CH3N(C)CH2CH2N(CH)CH3 adsorbed on Al/Ni-terminated NiAl(110) / rev-vdW-DF2 / closest C(ads)–Ni(surf) contact: 1.88 angstrom / closest C(ads)–Al(surf) contact: 2.03 angstrom / closest N(ads)–Al(surf) contact: 2.05 angstrom / longest C–N bond in the adsorbed species: 1.51 angstrom / r(C–C) within the adsorbate: 1.53 angstrom
cyclo[CH₂CH₂CH₂CHCH] surface species on nickel (111) / rev-vdW-DF2 / closest C(ads)–Ni(surf) contact: 2.02 angstrom / longest C-C bond length in the adsorbate: 1.54 angstrom